DFT results

Compound	Symmetry	lab value	Method	Remark	Enthalpy of formation [eV per atom]
PbZnSSe	R3m	-	rev-vdW-DF2	-	-0.51
tetragonal ZrSiO₄ (zirconium(IV) silicate)	I4₁md	ZrSiO4 (phase not stated): formation enthalpy = -2023.8 kJ/mol (298 K)	BLYP	doubtful: it includes the strain energy of another functional's geometry	-2.85
V2InO4	I41/amd	-	PBE+U	-	-2.22
hexagonal Be3 In1 P1 Sb2	P6̄m2	-	DFT-r2SCAN	-	0.05
rhombohedral O6 Pb2 Sn1 Ti1	R3m	-	DFT-r2SCAN	doubtful: it includes the strain energy of another functional's geometry	-2.13
Li6SbAsO8	P2	-	DFT-PBEsol	-	-1.93
HfZr2Se6	I4/mmm	-	DFT-PBE	-	-1.00
triclinic In1 O7 Sc1 Si1 Sn1	P1	-	DFT-PBEsol	-	-2.40
ReTcO6	P4/mmm	-	DFT-PBEsol	-	-1.59
monoclinic S1 Se1 V2	C2/m	-	DFT-PBEsol	-	-0.83
hexagonal Cu2 I1 La2	P6̄m2	-	PET-OMat-S (machine-learned potential)	-	-0.65
trigonal Cd7 S8 Zn1	P3m1	-	PBE+D3(BJ)	doubtful: it includes the strain energy of another functional's geometry	-0.74